Calculated properties

gas-phase insertion Si(CH3)3(N(CH3)2) + GeH2 → CH3GeH2Si(CH3)2N(CH3)CH3 by PBE0-D3(BJ)//ωB97X-D3(BJ) (remark: the same calculation in ωB97M-V missed its lab check on activation energies) → enthalpic barrier at 298 K from infinitely separated reactants along the singlet reaction path 31.0 kJ/mol
Cs single atom + V_S(top) in free-standing 1T-HfS$_{2}$ monolayer by r²SCAN+rVV10 (remark: this method missed its lab check; may not be converged) → E$_{TS}$ − E$_{free}$ atom for penetration through the sheet 3.40 eV, E$_{TS}$ for penetration vs. bulk Cs 4.17 eV, ΔE$_{TS}$ for passing through the sheet (ref. adatom on pristine sheet) 6.40 eV
amorphous HfO$_{2}$ surface at a coverage of 6.7 F atoms per nm², surface Hf atom (bonded to 5 F and O, and to O of the adsorbate; 1.8 Å below the adsorbate-free surface's top heavy atom) beside intact adsorbed H2O2, coverage 0.84 per nm² by r²SCAN ΔSCF on r²SCAN+rVV10 geometries (remark: its lab check passed, but had no case like this; one small patch, and a learned potential made the glass; the surface is metastable, as it has a lower form; a bond of the surface opens; less sure for a transition metal in a compound) → Hf 4f7/2 binding energy shift relative to the substrate peak 1.45 eV, initial-state term of ΔE$_{B}$(Hf 4f7/2) relative to the substrate line 0.81 eV, ΔBE_final(Hf 4f7/2) vs. substrate peak 0.64 eV
clean (111)-oriented Cu$_{2}$O surface, Al atom (in CH3Al; bonded to C, and to 3 O of the surface) of reacted AlMe3 (split into CH3Al (on O), CH3 (on O) and CH3CuO (with CuO from the slab, with no bond to the surface)), coverage 0.81 per nm² by HSE06 ΔSCF on r²SCAN+rVV10 geometries (remark: not checked against measurements; another termination may be more stable; the surface is metastable, as it has a lower form; includes a rearrangement of the slab; other products may be lower) → Al 2p3/2 core-level shift vs. Al bonded to 3 C in gas-phase Al(CH3)3 -0.87 eV
near-interface carbon interstitial in Al$_{2}$O$_{3}$/4H-SiC(0001), 1.7 Å into the 4H-SiC from interface 2, the C face, (000-1), of 4H-SiC against Al2O3, bonded to 2 C at charge +2, bonded to 2 C + 1 Si at charge -2 by TASK (remark: one site in one model; shallow levels aren't counted; includes a wider rearrangement of the stack; the defect moves or rebonds away from this site) → thermodynamically stable charge state with E$_{F}$ at the 4H-SiC valence band maximum 2 e, stable charge state for E$_{F}$ at the 4H-SiC conduction band minimum -2 e
hydroxylated wurtzite ZnO(0001), with 5.6 bridging OH per nm², surface Zn atom (bonded to 3 O, and to N of the adsorbate; 1.1 Å below the adsorbate-free surface's top heavy atom; one of 2 alike) beside the adsorbed product of the step O-H* + ZrCp(NMe2)3 → O-Zr(C5H5)(NMe2)2* + HNMe2, coverage 0.92 per nm² by r²SCAN on r²SCAN+rVV10 geometries (remark: the slab has an unscreened polarization field; the product may have lower forms) → ground-state Bader charge of Zn 1.24 e, Zn Bader charge (core-hole state, incl. hole charge) 1.80 e
iridium [Fm-3m, no. 225], adsorbed Cl* on the (111) facet, unreconstructed, with the B step (close-packed, with a triangular microfacet), on the vicinal (332) surface with terraces 12.5 Å wide, one Cl per 8.1 Å of step, with Cl at the step, bonded to 1 Ir of the step's edge by PBEsol → height relative to the unrelaxed step edge 1.88 Å, lateral offset from the unrelaxed step edge toward the lower terrace 1.04 Å, nearest Cl–Ir separation 2.24 Å
interstitial hydrogen close to the interface between Si$_{3}$N$_{4}$ and GaN(1-100), 3.4 Å into the amorphous Si3N4 from interface 2, bonded to 1 N at charge +1, bonded to 1 Si at charge -1, Fermi level at the VBM of GaN, against H2 molecules by HSE06 (remark: one site in one model; the H stays a proton, with its electrons on the stack's own atoms; not checked against measurements) → formation energy for a defect charge of 0 1.30 eV
amorphous InGaZnO4 (cooled at 3 K/ps), random O atom, defect-free by r²SCAN with half a core hole (remark: such values missed their lab check; a learned potential made the glass) → E$_{centroid}$ (O K-edge XAS, 528–548 eV, 1 eV broadening, calibrated to expt. ZnO peak, avg. of the 5 sites bonded to 2 In + 1 Ga + 1 Zn) 538.66 eV, mean O K-edge absorption centroid energy of the 3 O atoms bonded to 2 In and 2 Zn (window 528–548 eV, broadening 1 eV, energy scale calibrated to the measured peak of ZnO) 538.52 eV, mean O K-edge absorption centroid energy of the 3 O atoms bonded to 3 In and 1 Zn (window 528–548 eV, broadening 1 eV, energy scale calibrated to the measured peak of ZnO) 538.33 eV, mean O K-edge absorption centroid energy of the 7 O atoms bonded to 1 In and 2 Ga (window 528–548 eV, broadening 1 eV, energy scale calibrated to the measured peak of ZnO) 539.02 eV, E$_{centroid}$ (O K-edge XAS, 528–548 eV, 1 eV broadening, calibrated to expt. ZnO peak, avg. of the 8 sites bonded to 1 In + 1 Ga + 1 Zn) 538.86 eV
wurtzite ZnO with 8.33% Li on the cation sublattice compensated by V_O on 4.17% of O sites, stress-free, one quasi-random Zn44Li4O46 cell, uniform polarization reversal through the layered hexagonal structure by r²SCAN+rVV10 → mean anion–cation relative displacement 1.236 Å, effective anion charge averaged over the switching path -2.01 e
NbN [P-6m2], Mn migration by the vacancy mechanism, on N's site, paired with a vacancy of N, rich limits set by the pure elements or spontaneous vacancies, ignoring other compounds by r2SCAN (remark: this method missed its lab check; an upper bound; a lower path may be missing; diffusion in real samples may be far faster) → diffusion activation energy at the equilibrium vacancy concentration under Nb-rich conditions 4.87 eV, diffusion activation energy at the equilibrium vacancy concentration under N-rich conditions 7.53 eV
Ru$_{2}$Al$_{3}$ [I4/mmm, no. 139], Br bound to the Ru vacancy, Br next to 4 Ru and 5 Al, one Al atom moved from its own site to a site of Ru, including the vacancy's formation, Br taken from Br2 gas, removed Ru referred to the pure element by r²SCAN+rVV10 on rescaled r²SCAN geometries (remark: not checked against measurements) → solution energy without ZPE correction 4.21 eV, ΔE$_{sol}$ (with r2SCAN ZPE correction) 4.24 eV
hafnium orthosilicate [I4$_{1}$/amd, no. 141], Si–F defect pair (Si$_\text{Hf}$–F$_\text{O}$), charge 0, C1 symmetry by HSE06 at r²SCAN's lattice → F-Si bond distance at the defect site 1.616 Å
amorphous indium gallium zinc oxide with an atomic ratio of In:Ga:Zn = 1:1:2, interstitial H (charge 0; as H on metal; nearest metals Zn at 1.8 Å, Ga at 2.7 Å, Zn at 2.9 Å, In at 2.9 Å and In at 3.2 Å) by HSE06 (remark: not checked against measurements; a learned potential made the glass; the structure isn't a minimum in HSE06) → energy relative to the mean of the two neighbouring charge states, positive if this form is never stable, counting only the hydride at -1 1.93 eV
hydroxylated α-cristobalite SiO$_{2}$(101) (single silanols, 4.9 OH/nm²), surface O atom (bonded to H and Si, and to Ta of the adsorbate; donating an H bond to O; 0.1 Å above the adsorbate-free surface's top heavy atom) beside intact adsorbed TaI5, coverage 0.61 per nm² by r²SCAN+rVV10 → bond distance R(O–H) 0.98 Å, bond distance R(O–Si) 1.69 Å, O–Ta bond length to the adsorbate 2.30 Å, H···A contact length of the donated hydrogen bond (A = O) 2.18 Å
amorphous In-Zn oxide (In:Zn = 1:3), Zn atom (bonded to 4 O; 2.44 Å from the defect) (the higher in shift of 2 such) at an O vacancy holding two H (charge +2; as one H on metal and a hydroxyl; the missing O was bonded to 3 In and 1 Zn; nearest metals Zn at 1.7 Å, In at 2.0 Å, In at 2.6 Å, In at 3.0 Å and In at 3.6 Å) by r2SCAN (remark: not checked against measurements; a learned potential made the glass; without the cell's charged background, about 0.2 eV higher per unit of positive charge; with the core hole its sign may differ) → initial-state zinc 1s core-electron binding energy minus its mean value in the film without defects 0.46 eV, initial-state contribution to the Zn 1s binding energy shift, referenced to the same atom with no defect present 0.11 eV
O vacancy with added 2 H near the interface of SiO2 on the polar faces of 4H-SiC (model 3), 0.8 Å into the amorphous SiO2 from interface 1, the Si face, (0001), of 4H-SiC against SiO2 by HISS (remark: one site in one model; a metastable level in HSE06; the same calculation in HSE06 missed its lab check) → position of the +2/+1 charge transition level relative to the valence-band maximum of 4H-SiC 1.64 eV, position of the +1/0 charge transition level relative to the valence-band maximum of 4H-SiC 0.62 eV
near-interface Ga dangling bond backed by three N, HfO$_{2}$ on GaN(0001), 0.7 Å into the GaN from interface 1, the Ga face, (0001), of GaN against HfO2, total charge 0, reaction: Ga• + HF → Ga-F + H by HSE06 (remark: one path at one site in one model; the released atom ends up bonded, not free; not checked against measurements) → formation energy of the initial state from the neutral dangling bond and gas-phase HF 0.00 eV, transition-state energy relative to the isolated neutral dangling bond and gas-phase HF 0.77 eV
Ru(0001)-(2×2)-O (hcp hollow, 1/4 ML), band of the torsion of CH3 bonded to N (mixed with the symmetric Ru-N stretch of N bonded to two C and two Ru; motion of the slab's own bonds; one mode per cell) at the reacting site after the step SiMe3(NMe2) → SiMe3* + NMe2*, 1.0 nm² cell by PBEsol (remark: not checked against measurements; the product may have lower forms) → I$_{IR}$ per cell (E ⊥ surface) 0.6 km/mol
Ga-vacancy defect near the interface of a pseudomorphically strained Al$_{0.25}$Ga$_{0.75}$N epilayer on GaN(0001), 1.0 Å into the Al0.25Ga0.75N from interface 2, the N face, (000-1), of GaN against Al0.25Ga0.75N, at a site bonded to 4 N by HISS (remark: one site in one model; shallow levels aren't counted; the defect moves or rebonds away from this site; a broken-symmetry spin state) → lowest-energy charge state with the Fermi level at the GaN valence band edge 4 e, thermodynamically stable charge state at E$_{F}$ = E$_{CBM}$ in GaN -3 e
HZO [Pc, no. 7], W–La defect pair (W$_\text{Hf}$–La$_\text{Zr}$), polar orthorhombic phase, Hf and Zr in alternate (001) planes, charge +1 by r2SCAN → net atomic charge from Bader analysis for one O atom 0.9 Å from the center of the defect -1.18 e, net atomic charge from Bader analysis for one O atom 2.1 Å from the center of the defect -1.14 e, net atomic charge from Bader analysis for one O atom 2.2 Å from the center of the defect -1.30 e, net atomic charge from Bader analysis for one O atom 2.6 Å from the center of the defect -1.25 e, net atomic charge from Bader analysis for one O atom 2.7 Å from the center of the defect -1.26 e, net atomic charge from Bader analysis for one O atom 2.9 Å from the center of the defect -1.32 e
free-standing (11-20)-cut membrane of corundum-structured Ga$_{2}$O$_{3}$ (R-3c) comprising 4 cationic layers, indexed on a 5.0 × 5.0 × 13.4 Å cell, bare by r²SCAN+rVV10 (remark: not checked against measurements; the k-mesh can miss a band edge) → IP (average of both sides) 7.45 eV, electron affinity E$_{vac}$ − E$_{C}$ (avg. of both sides) 4.99 eV, calculated energy band gap (counting any surface states) 2.45 eV
3C-silicon carbide [F-43m, no. 216], Re at the C position, charge +1, 2 unpaired electrons, Re relaxed off the site, no free-carrier scattering, 1e20 defects/cm³ by r²SCAN + T-matrix and Boltzmann transport (remark: this method missed its lab check on dopants that give free carriers; the defect's scattering is probably a little low; leaves out scattering by the defect's spin or reorientation) → lattice thermal conductivity suppression (1 − κ$_{L}$/κ$_{L}$,0) at room temperature 73 %, thermal resistivity increment ΔW (300 K) 5.4 m K/kW
polar o-phase of ZrO$_{2}$ (Pca2₁), clamped to the polar phase's (101) plane at 0% biaxial strain, in its own lowest orientation by HSE06 on r²SCAN+rVV10 geometries (remark: not checked against measurements) → top of the occupied states relative to that of the polar orthorhombic Pca2_1 film, anion-aligned 0.00 eV, E$_{CBM}$ − E$_{CBM}$(polar Pca21 film), aligned at the anions 0.00 eV
gaseous PHMe, name: hydrido(methyl)phosphorus by binary-encounter-Bethe (BEB) theory on G0W0 levels//ωB97X-D3(BJ) (remark: not checked against measurements) → total EI cross section (70 eV) 7.55 Å², total EI cross section (100 eV) 7.08 Å², total EI cross section (200 eV) 5.32 Å², total EI cross section (500 eV) 2.99 Å², total EI cross section (1000 eV) 1.78 Å²
rhombohedral bismuth(III) selenide [R-3m, no. 166], Pd at the Bi position by DD-RSH-CAM (remark: spin-orbit coupling matters here, and is left out; less sure for a partly filled d or f shell; a charge may not be stable; this method missed its lab check) → (+/0) CTL above the VBM 0.11 eV, (+/0) CTL below the CBM 0.63 eV, (0/−) CTL above the VBM 0.26 eV, (0/−) CTL below the CBM 0.48 eV
protolytic elimination of CH$_{3}$CHCH$_{2}$ from Rh(CH$_{2}$CHCH$_{2}$)(CO)$_{2}$ + PH$_{3}$ to form Rh(PH$_{2}$)(CO)$_{2}$ in the gas phase by r²SCAN-D4//ωB97X-D3(BJ) (remark: the same calculation in ωB97M-V missed its lab check on activation energies) → 298 K enthalpy of the transition structure for elementary step 1 of 2 on the singlet PES relative to infinitely separated reactants 31.2 kJ/mol
amorphous Ga-Zn oxide (Ga:Zn = 1:1), O atom (bonded to 1 Ga and 3 Zn; 2.63 Å from the defect) at an O vacancy holding one H (charge +1; as H on metal; the missing O was bonded to 1 Ga and 3 Zn; nearest metals Zn at 1.9 Å, Zn at 1.9 Å, Ga at 2.0 Å, Zn at 2.4 Å and Zn at 3.7 Å) by LAK on r²SCAN geometries (remark: such values missed their lab check; a learned potential made the glass) → ¹⁷O quadrupolar coupling constant C_Q -1.58 MHz
GaN(0001) with 75 % Cl coverage relative to top-layer Ga, ligand transfer Cl* + HCOOH → HCOO* + HCl, which hands HCOO to a top Ga atom (originally bonded to 3 N and 2 Cl), 1.05 nm² cell by r²SCAN+rVV10 (remark: not checked against measurements; the polar slab has an unscreened field) → adsorption energy E$_{ads}$ prior to reaction, with negative values for exothermic adsorption -0.80 eV, reaction energy with the surface in its lowest-energy configuration found, separated reactants to separated products -0.67 eV
Cu [Fm-3m], randomly placed F atoms on Cu sites, 12.0 per 100 lattice sites, atoms at rest, averaged over directions by r²SCAN + Kubo-Greenwood on PBEsol geometries (remark: the lattice partly rebuilt itself on relaxing) → residual resistivity ρ$_{0}$ 68.3 μΩ·cm, ratio of residual resistivity ρ$_{0}$ to defect content 5.7 μΩ cm per % of sites
amorphous indium gallium zinc oxide with an atomic ratio of In:Ga:Zn = 1:2:1, O atom (bonded to 1 In, 1 Ga and 2 Zn; 2.77 Å from the defect) at an O vacancy (charge +2; the missing O was bonded to 2 In and 1 Ga; nearest metals Ga at 2.4 Å, In at 2.4 Å, In at 2.4 Å, Zn at 3.0 Å and In at 3.6 Å) by LAK on r²SCAN geometries (remark: such values missed their lab check; a learned potential made the glass) → ¹⁷O quadrupolar coupling constant C_Q 4.02 MHz
Cl migration along the Σ5 (310)[001] symmetric tilt grain boundary in fcc Ag by PBEsol (remark: the same calculation in r2SCAN missed its lab check) → activation energy for diffusion along [001] (including any defect formation energy) 0.67 eV, activation energy for diffusion along [1-30] (including any defect formation energy) 1.01 eV, activation energy difference relative to bulk diffusion, along the easiest direction -0.74 eV, ΔQ + E$_{seg}$ for the direction of lowest activation energy, with ΔQ = Q$_{gb}$ − Q$_{bulk}$ -1.41 eV